Simulation summary

Q: What does r²SCAN-D4//ωB97X-D3(BJ) give for the gas-phase ion-pair formation e⁻ + Nb(O)H(OiPr)2 → NbH(OiPr)2⁺ + O⁻ + e⁻ (remark: not checked against measurements)?
A: The thermochemical threshold E_th(0 K) is 12.50 eV.

Task: estimate the RPBE result for interstitial lutetium in lutetium silicide (LuSi) [Cmcm] (remark: the same calculation in r2SCAN missed its lab check on diffusion in compounds; its lowest form is Lu on Si's site plus Si interstitial).
Answer: saddle-point energy relative to the unreconstructed defect, along b 1.30 eV

Q: What does r2SCAN meta-GGA give for the NbSi2(0001) (C40) / TiN(111) (B1, N-terminated, 7 atomic planes) / NbSi2(0001) (C40) stack (layers named in order from the bottom, domain matching 3:7:3 in surface cells, strain within 3.3%, close-packed rows offset in azimuth by 17° then 17° relative to the preceding layer) (remark: this method missed its lab check; an idealized interface)?
A: The work of adhesion between the lower NbSi2 and the TiN is 2.65 J/m2.

Task: estimate the r²SCAN+rVV10//rev-vdW-DF2 result for AlH2Cp adsorbed on Al/Ru-terminated RuAl(110) (remark: the same calculation in rev-vdW-DF2 missed its lab check on binding energies; an adsorbate's ring lies on the surface, and has nearly left its metal; the slab's lower magnetic state isn't used).
Answer: harmonic-oscillator adsorption free energy at 10 Pa, 200 °C -3.36 eV, harmonic-oscillator adsorption free energy at 10 Pa, 300 °C -3.06 eV and harmonic-oscillator adsorption free energy at 10 Pa, 400 °C -2.77 eV

Task: estimate the HSE06 hybrid DFT result for a tantalum-for-gallium substitution in gallium arsenide (GaAs) (lowest-energy configuration for each charge state).
Answer: principal value of the isotropic elastic dipole tensor, P, for q = 0 (positive = expansive) 3.5 eV

Task: estimate the ωB97M-V/SMD//B3LYP-D4 with 12 explicit outer waters result for the aqueous half-reaction [WOCl(OH)2(H2O)2] + H⁺ + e⁻ ⇌ [WCl(OH)3(H2O)2] (remark: the method's mean absolute error on like measurements is 0.19 V).
Answer: standard electrode potential relative to the standard hydrogen electrode (SHE) -0.55 V

Q: What does PBEsol on HSE06 geometries give for Y on Al's site next to a vacancy of N in wurtzite AlN [P63mc] (charge -1, spin 1, about Cs symmetry, nucleus: Y with 4 N at 2.20 to 2.89 Å, part of the defect and with the most spin) (remark: hardly checked against measurements for such a metal; the ground state is unsure; the orbital term is left out, and may be large; the isotropic part lacks core polarization)?
A: The ⁸⁹Y Fermi contact coupling a_iso is -6.78 MHz and the ⁸⁹Y uniaxial hyperfine constant (A∥ − a_iso)/2 is -3.45 MHz.

Task: estimate the r²SCAN ΔSCF on r²SCAN+rVV10 geometries result for a C atom (bonded to H and 2 C; one of 4 alike) of intact adsorbed benzotriazole on dehydrated amorphous SiO2 surface exposing strained silicon atoms and bearing 1.4 free OH groups per square nanometer (adsorbate coverage of 0.69 per nm²) (remark: not checked against measurements; one small patch, and a learned potential made the glass; the surface is metastable, as it has a lower form).
Answer: core-level C 1s binding-energy shift (relative to C bonded to H and 2 C in gaseous benzotriazole, a mean over 4 such atoms) 0.76 eV, initial-state part of the C 1s shift (relative to C bonded to H and 2 C in gaseous benzotriazole, a mean over 4 such atoms) 1.48 eV and final-state (screening) part of the C 1s shift (relative to C bonded to H and 2 C in gaseous benzotriazole, a mean over 4 such atoms) -0.72 eV

Q: What does LAK on r²SCAN geometries give for an O atom (bonded to 1 In and 3 Zn at 1.96 to 2.18 Å) in amorphous In-Ga-Zn oxide (In:Ga:Zn = 1:1:4) (defect-free, quenched sample 5) (remark: such values missed their lab check; a learned potential made the glass)?
A: The NQCC C_Q for ¹⁷O is -1.23 MHz.

Task: estimate the rev-vdW-DF2 with HSE06 band edges result for a rhenium-for-aluminum substitution in gallium aluminum phosphide (Ga3AlP4) [P-43m] (chemically ordered alloy, elemental reservoirs (Δμ_i = 0 for all species)) (remark: not checked against measurements).
Answer: ΔH_f (E_F = E_VBM + E_g/2) 3.03 eV and energetically most favorable charge state, Fermi level halfway between VBM and CBM 0.00 e

Task: estimate the r2SCAN meta-GGA result for a free-standing 0.83 nm thick (101) film of IrSi [Pnma] (12 atomic layers, both faces Ir-terminated and cut 0.21 Å above the next Si layer, 300 K, current along [010]) (remark: not checked against measurements; magnetic here, unlike the bulk, perhaps spuriously; functionals differ widely on its moments).
Answer: ballistic conductance per unit width for a Fermi level shift of -0.2 eV 6.33 G₀/nm, ballistic conductance per unit width for a Fermi level shift of -0.1 eV 6.70 G₀/nm, ballistic conductance per unit width for a Fermi level shift of +0.1 eV 7.39 G₀/nm and ballistic conductance per unit width for a Fermi level shift of +0.2 eV 7.64 G₀/nm

Q: What does LC-ωPBE-D3(BJ)/SMD//B3LYP-D4 with no outer waters give for the aqueous conversion of [Cr(NH3)(H2O)5]²⁺ (octahedral, quintet) to [Cr(NH3)(H2O)3]²⁺ (square planar, quintet) (any H2O consumed or released counted as liquid water) (remark: not checked against measurements)?
A: The standard Gibbs energy difference (products − reactants) at 25 °C is 7.4 kJ/mol.

Task: estimate the r2SCAN meta-GGA result for an O atom (bonded to 1 Ga and 2 Zn; 3.98 Å from the defect) at interstitial H (charge -1; as a hydroxyl; nearest metals In at 2.5 Å, Zn at 2.7 Å, Zn at 2.7 Å, In at 3.6 Å and Ga at 3.6 Å) in a-InGaZnO4 at a low density of 4.75 g/cm³ (remark: not checked against measurements; a learned potential made the glass; metals trap two of the electrons, and in HSE06 such forms are almost never as stable as charge +1; without the cell's charged background, about 0.2 eV higher per unit of positive charge; with the core hole its sign may differ).
Answer: initial-state O 1s binding energy relative to the average for oxygen in the defect-free film -0.19 eV and O 1s binding energy shift in the initial-state approximation, relative to the same atom without the defect -0.17 eV

Q: What does r²SCAN on r²SCAN+rVV10 geometries give for one Kr atom in amorphous-phase La2Si2O7 (remark: not checked against measurements; a learned potential made the glass; in some cells a lower path may be missing, or the top is approximate, as no saddle converged, or what the saddle joins is unconfirmed, or one of the path's saddles is unconfirmed, so the barrier may be too low, or the energy may include a settling of the glass, or the gas only turns or shifts at the saddle)?
A: The 5-cell median of the bottleneck energy on the easiest permeation path through the glass, relative to the permeant in vacuum is 3.73 eV.

Q: What does DD-r²SCAN give for a tantalum-for-aluminum substitution in alpha-Al2O3 (spin state with total moment 1 μB for defect charge +1 and 2 μB for defect charge 0) (remark: such barriers missed their lab check, and real ones can be far lower)?
A: The classical thermal barrier for electron capture from the 1D configuration-coordinate model, starting charge state +1 is 1.24 eV and the Marcus-theory energy barrier to electron capture, initial charge +1 is 1.21 eV.

Q: What does PBE0-D3(BJ)//ωB97X-D3(BJ) give for the gas-phase dissociation Ru(CO)(tBu-dad) → Ru(CO) + tBu-dad (tBu-dad: 1,4-di-tert-butyl-1,4-diazabutadiene) (remark: not checked against measurements; a ground state's spin is unsure)?
A: The bond dissociation energy at 0 K is 2.76 eV.